{"formula": "a vacancy of O at the 180° domain wall on (010) in polar orthorhombic (Pca21) HfO2", "case": "with the tetragonal pattern kept and the polar layers in register, charge +2, defect at (0.25, 0.25, 0.25) of the non-polar parent's cell, 4-fold O site, one defect per 53 Å² of wall, wall moving with oxygen staying in its cation tetrahedron", "xc": "r2SCAN+rVV10", "remark": "not checked against measurements; the wall slides freely from some places; uncorrected for its images' field, which can attract the wall", "overall migration barrier of the domain wall past the defect in the easier direction [eV]": 1.056, "overall energy barrier for the domain wall to pass the defect, harder direction [eV]": 1.057}
{"formula": "the aqueous cleavage of the Si-Si bond of Si(OH)3-SiH3 (a cluster model of silicon) by HF with H3O⁺", "case": "3 further explicit waters, etchant at 1 mol/L, its parts already together, an alternative to the lowest path found, associative path", "xc": "r2SCAN-D4/SMD//B3LYP-D4", "remark": "this method missed its lab check", "effective activation Gibbs energy at 25 °C (maximum rise above the lowest preceding minimum, reactants included) [kJ/mol]": 102.9}
{"formula": "amorphous In-Ga-Zn oxide (In:Ga:Zn = 2:1:3)", "case": "In atom (bonded to 6 O; to 5 O without the defect; 3.81 Å from the defect) at an O vacancy holding two H (charge 0; as two H on metals; the missing O was bonded to 1 In and 2 Zn; nearest metals Zn at 2.2 Å, In at 2.2 Å, Zn at 2.4 Å, In at 2.9 Å and Zn at 3.2 Å)", "xc": "r2SCAN", "remark": "not checked against measurements; a learned potential made the glass; with the core hole its sign may differ", "In 1s binding energy shift without final-state effects, relative to the In average in the defect-free film [eV]": 0.23, "initial-state ΔBE(In 1s) vs. the same atom without the defect [eV]": -0.06}
{"formula": "out-diffusion of hydrogen at the (111) face of iridium", "case": "15.5 at./nm² of adsorbed H (9 per simulation cell), weakest-bound atom migrating from the deeper (2.15–4.3 Å) to the shallower (≤ 2.15 Å) subsurface region, most stable site in each, others as surface spectators", "xc": "r2SCAN+rVV10 on rescaled rev-vdW-DF2 geometries", "remark": "not checked against measurements", "overall energy barrier without zero-point correction [eV]": 0.27}